First-principles data

| formula | system | functional | E_vac − E_F [eV] |
|---|---|---|---|
| Se₆TiV₂ | nanosheet | DFT-PBEsol | 5.20 |